With r2SCAN+rVV10, we obtain for monoclinic Se₃Ta in #11 a mean Bader basin volume (Ta) of 13.1 Å³ and a mean Bader basin volume (Se) of 24.1 Å³. Calculations on triclinic C₂₈H₃₈Cl₂Cu₂N₂P₂PtS₂ in #2 with r2SCAN+rVV10 yield a mean Bader basin volume (N) of 22.5 Å³, a mean Bader basin volume (H) of 6.6 Å³, a mean Bader basin volume (Pt) of 24.9 Å³, a mean Bader basin volume (Cu) of 15.2 Å³, a mean Bader basin volume (C) of 11.5 Å³ and a mean Bader basin volume (P) of 9.5 Å³. Calculations on trigonal Br₆Cs₂Th in #164 with r2SCAN+rVV10 yield a mean Bader basin volume (Cs) of 39.1 Å³, a mean Bader basin volume (Th) of 21.0 Å³ and a mean Bader basin volume (Br) of 39.9 Å³. Calculations on Nb3TeI7 in P3m1 with r2SCAN+rVV10 yield a mean Bader basin volume (Nb) of 15.8 Å³, a mean Bader basin volume (Te) of 34.5 Å³ and a mean Bader basin volume (I) of 38.9 Å³.